DFT results

ZrSiC2 (P63mc)
functional: PBE
softest optical mode frequency at q = 0 (negative if unstable): 15.34 cm-1